Computed values

* MoRuNi (C2/m), (100) surface, 9.3 Å film: WC (remark: doubtful: it includes the strain energy of another functional's geometry) surface formation energy 2.69 J/m^2
* monoclinic Hf₂Ta₃C₅ (Cm): PW91 (remark: doubtful: it includes the strain energy of another functional's geometry) formation energy from the elements -0.22 eV/atom
* monoclinic Sn₂Ge₂AsS₂Cl (Pm): rev-vdW-DF2 ΔH_mix relative to Sn₄AsS₂Cl (Pm) and Ge₄AsS₂Cl (Pm) 1.465 meV per atom, harmonic average of the effective mass of holes over crystal directions 0.526 m₀
* LiGaAsI (R3m), (11-20) surface, 8.3 Å film: PBE average nearest-neighbour interatomic distance 2.559 Å, extent of the slab's atomic coordinates along the surface normal 6.965 Å, shortest interatomic distance d_min 2.384 Å
* zinc-blende SnGe(110) surface, 6.5 Å film, hydrogen-capped: PBE E_vac − E_CBM 3.84 eV
* tetragonal BaPbO3 (I4/mcm): LDA (remark: doubtful: the gap is so narrow that the bands may be crossed or inverted) calculated band gap 0.05 eV
* rhombohedral MnInH₃ (R3m), iron-for-manganese substitution (FeMn), 25% Fe: PBEsol N(E) within ~0.4 eV of E_F 0.382 states/eV per atom, spin polarization around the Fermi energy -24.73 %, total magnetization of the cell 3.074 μ_B, largest local magnetic moment (spin contribution) 0.977 μ_B
* monoclinic Ni₂BaAs₂(001) surface (C2/m), 3.9 Å film: PBEsol surface formation energy 0.78 J/m^2
* monoclinic AlBN₂(010) surface (Cm), 5.3 Å film: HSE06@PBE calculated smallest direct gap 3.346 eV
* hexagonal SnTiCu(10-10) surface (P6₃mc), 15.3 Å film: PBE electron work function 4.50 eV
* tetragonal NbTaC₂(110) surface (P4/mmm), 8.9 Å film: PBE (remark: doubtful: it includes the strain energy of another functional's geometry) surface formation energy 1.47 J/m^2
* MgSn2Zn3S3Se3 (P31m): PBE+D3(BJ) calculated band gap 0.47 eV
* Cd3SSeTe (Imm2), (010) surface, 6.6 Å film: PBE average nearest-neighbour interatomic distance 2.621 Å, extent of the slab's atomic coordinates along the surface normal 5.066 Å, shortest interatomic distance d_min 2.528 Å
* orthorhombic AlGaN₂(100) surface (Pmn2₁), 7.9 Å film: LDA ionization energy 6.01 eV
* tetragonal Cd₂SiGeAs₄ (I-4): LDA K_0 68 GPa
* tetragonal Hf₄CN₃ (I4/mmm): r²SCAN N(E) within ~0.4 eV of E_F 0.237 states/eV per atom